Calculated properties

compound; case; functional; remark; result
bare Cu(111); Cl atom (bonded to Sb) of intact adsorbed SbCl3, coverage 1.14 per nm²; r2SCAN on r2SCAN+rVV10 geometries; at best metastable, as a reacted form is lower; ground-state QTAIM charge of Cl -0.52 e
Si(100)-2×1 surface saturated with H–Si–Si–NH₂ dimers, all oriented the same way within a row; "Cl atom (bonded to Si; Cl-Si 2.08 Å) of intact adsorbed SiH2Cl2, coverage 0.85 per nm²"; r2SCAN on r2SCAN+rVV10 geometries; at best metastable, as a reacted form is lower; "ground-state QTAIM charge of Cl -0.77 e; Bader charge on Cl in the core-hole state, including the charge of the hole 0.01 e; Bader electrons gained by the adsorbate upon core-hole creation (overestimates the charge transfer) 0.14"
hydroxylated α-Al₂O₃(0001) surface with 15.3 bridging OH groups per nm²; "Cl atom (bonded to Ta; accepting 2 H bonds from O; one of 5 alike) of intact adsorbed TaCl5, coverage 0.73 per nm²"; r2SCAN on r2SCAN+rVV10 geometries; a bond of the surface opens; "ground-state QTAIM charge of Cl -0.58 e; Bader charge on Cl in the core-hole state, including the charge of the hole 0.06 e; Bader electrons gained by the adsorbate upon core-hole creation (overestimates the charge transfer) 0.14; range of initial-state Cl 2p3/2 core-level shifts among like atoms (max − min) 0.40 eV"
bare W(110) surface; "Cl atom (in C10H9ClHf; bonded to Hf, and to 2 W of the surface) of reacted HfCp2Cl2 (split into C10H9ClHf (on W), H (on W) and Cl (on W)), coverage 0.88 per nm²"; r2SCAN on r2SCAN+rVV10 geometries; other products may be lower; "ground-state QTAIM charge of Cl -0.68 e; Bader charge on Cl in the core-hole state, including the charge of the hole -0.12 e; Bader electrons gained by the adsorbate upon core-hole creation (overestimates the charge transfer) 0.62"
amorphous SiO₂ with 4.1 OH groups/nm²; "Cl atom (in ClHSi; bonded to Si) of the adsorbed product of the step O-H* + O-SiHCl2* → (O)2SiHCl* + HCl (earlier: SiHCl3 binds at O-H and loses Cl as HCl), coverage 0.69 per nm²"; r2SCAN on r2SCAN+rVV10 geometries; "one small patch, and a learned potential made the glass; the surface is metastable, as it has a lower form; the product may have lower forms"; "ground-state QTAIM charge of Cl -0.75 e; Bader charge on Cl in the core-hole state, including the charge of the hole 0.06 e; Bader electrons gained by the adsorbate upon core-hole creation (overestimates the charge transfer) 0.15"
bare Ru(0001) surface; "Cl atom (bonded to Si; one of 4 alike) of intact adsorbed Si2Cl6, coverage 0.99 per nm²"; r2SCAN on r2SCAN+rVV10 geometries; "at best metastable, as a reacted form is lower; a charge-transfer final state, so the main line may lie higher"; "Bader charge on Cl in the core-hole state, including the charge of the hole -0.09 e; Bader electrons gained by the adsorbate upon core-hole creation (overestimates the charge transfer) 0.79"
pristine surface of amorphous InGaZnO₄; "Cl atom (in Cl2HSi; bonded to Si) of reacted SiHCl3 (split into Cl2HSi (on O and Zn) and Cl (on Ga)), coverage 0.86 per nm²"; r2SCAN on r2SCAN+rVV10 geometries; "one small patch, and a learned potential made the glass; other products may be lower"; "ground-state QTAIM charge of Cl -0.73 e; Bader charge on Cl in the core-hole state, including the charge of the hole 0.04 e; Bader electrons gained by the adsorbate upon core-hole creation (overestimates the charge transfer) 0.14"
bare β-Si3N4(10-10); Cl atom (bonded to Si of the surface) of reacted AlMe2Cl (split into CH3Al (on N), CH3 (on Si) and Cl (on Si)), coverage 0.76 per nm²; r2SCAN on r2SCAN+rVV10 geometries; other products may be lower; "ground-state QTAIM charge of Cl -0.77 e; Bader charge on Cl in the core-hole state, including the charge of the hole 0.02 e; Bader electrons gained by the adsorbate upon core-hole creation (overestimates the charge transfer) 0.20"
bare Mo(110) surface; "Cl atom (in Cl4Ta; bonded to Ta, and to Mo of the surface; one of 2 alike) of the adsorbed product of the step TaCl5 → TaCl4* + Cl*, coverage 0.89 per nm²"; r2SCAN on r2SCAN+rVV10 geometries; the product may have lower forms; "ground-state QTAIM charge of Cl -0.63 e; Bader charge on Cl in the core-hole state, including the charge of the hole -0.06 e; Bader electrons gained by the adsorbate upon core-hole creation (overestimates the charge transfer) 0.72; range of initial-state Cl 2p3/2 core-level shifts among like atoms (max − min) 0.08 eV"